Within RPBE//rev-vdW-DF2, the reaction Ru(dmbd)(CO)3* → Ru(CH3C(CH2)C(CH2)CH2)(CO)3* + H* on Ru(10-15) precovered with 1.2 dmbd per nm² (1.69 nm² cell, dmbd: 2,3-dimethylbutadiene) is found to have a transition-state energy relative to the gas-phase reactant of 0.24 eV.
C_i migration in tetragonal Ta4N3 in I4/mmm, No. 139 (on the way C takes a site of N and pushes that atom out, in the slowest direction, along [001]) was studied in r2SCAN + harmonic transition-state theory (remark: not checked against measurements; a lower path may have been missed), where its log₁₀ D (D in m²/s) at 100 °C equals -66.8, its log₁₀ D (D in m²/s) at 400 °C equals -39.1, its log₁₀ D (D in m²/s) at 800 °C equals -26.2, its activation energy for diffusion from the Arrhenius slope at 400 °C equals 4.61 eV and its base-10 logarithm of the Arrhenius prefactor for diffusion in m²/s at 400 °C equals -4.6.
Within LAK on r2SCAN geometries, an O atom (bonded to 1 In and 2 Ga; 3.86 Å from the defect) at interstitial H (charge +1; as a hydroxyl; nearest metals Ga at 2.4 Å, Ga at 2.4 Å, Ga at 2.7 Å, In at 3.1 Å and Ga at 3.1 Å) in amorphous In-Ga-Zn oxide (In:Ga:Zn = 1:4:1) (remark: such values missed their lab check; a learned potential made the glass) is found to have a ¹⁷O quadrupolar coupling constant C_Q of 4.65 MHz.
Within r2SCAN+rVV10, a shorted capacitor of wurtzite Al0.67Sc0.33N (0001) between Ti-ended TiN(111) electrodes (8 cation planes thick, ordered alloy with zigzag chains of the rarer cation, rock-salt TiN strained to fit the film, single domain, with Si in place of all the outermost cations at its top interface, polarized toward the top interface, planes counted from the interface that the polarization points away from) (remark: not checked against measurements; the electrode is strained by up to 5.6%) is found to have a Fermi-level density of states of cation layer 1 of 0.057 per eV per cation, a Fermi-level density of states of cation layer 2 of 0.0065 per eV per cation, a Fermi-level density of states of cation layer 3 of 0.00071 per eV per cation, a Fermi-level density of states of cation layer 4 of 8.7e-05 per eV per cation, a Fermi-level density of states of cation layer 5 of 9.4e-05 per eV per cation and a Fermi-level density of states of cation layer 6 of 0.00080 per eV per cation.